Calculated properties

1. clean Ru(0001) compared with amorphous HfO2 with an OH density of 6.7 nm⁻², initial uptake of HfI4 after the inhibitor (dimethylamino)trimethylsilane (100 Pa; a layer with a one-molecule gap in each cell wherever it stays), at 10 Pa precursor: transition-state theory on rev-vdW-DF2//r²SCAN+rVV10 (no better than guessing on published processes) (remark: this method missed its lab check on sticking probabilities; first steps on ideal surfaces, not a film's selectivity; one patch of a glass that a learned potential made; this approach missed its lab check on selectivity; uptake on HfO2 is rough; uptake on Ru(0001) may be too high) log10 of the Ru(0001)/HfO2 uptake rate ratio at 150 °C 3.1, log10 of the Ru(0001)/HfO2 uptake rate ratio at 250 °C 3.6